Calculated properties

Formula, Space group, System, Theory, Remark, Result
ordered Hf0.5Zr0.5O2, Cmmm, Li substitutional on Hf (Li_Hf), DFT (r2SCAN), -, no. of unpaired electrons for defect charge 0 1; no. of unpaired electrons for defect charge -1 0.0; no. of unpaired electrons for defect charge -2 1; no. of unpaired electrons for defect charge -3 0.0
rock-salt PbSe, Fm-3m, W on Pb's site, r2SCAN+rVV10, the spin is unsure, "no. of unpaired electrons for defect charge +4 0.0; no. of unpaired electrons for defect charge +3 1; no. of unpaired electrons for defect charge +2 2; no. of unpaired electrons for defect charge +1 3; local magnetic moment on the W atom in charge state +3, within its PAW sphere 1.03 μ_B; local magnetic moment on the W atom in charge state +2, within its PAW sphere 1.77 μ_B"